We ran r²SCAN+D4 on the BaZn₂Al(112̄0) surface (R3m) (8.7 Å slab) (remark: doubtful: it includes the strain energy of another functional's geometry) and found that its surface energy γ is 0.71 J/m^2. When the (010) surface of Rb2Au2SeTe (Amm2) (7.0 Å film) is calculated with r²SCAN (remark: doubtful: the cells may differ in a second way, such as a distortion that only some of them made, so their differences needn't come from the stated change), the surface energy γ is 0.16 J/m^2. We ran PET-OMat-S (machine-learned potential) on the MnCoGe(112̄0) surface (P6₃/mmc) (6.0 Å slab) and found that its surface energy γ is 1.56 J/m^2. When the (0001) surface of ScAl2Si2 (P-3m1) (6.2 Å film) is calculated with MS2 (remark: doubtful: it includes the strain energy of another functional's geometry), the surface energy γ is 0.98 J/m^2.